Calculated properties

Compound  Symmetry  System  Functional  DOS within ~0.2 eV of E_F [states/eV per atom]
Cu5 Ni2 Pt1  #6  at p = 6 GPa  rVV10  0.664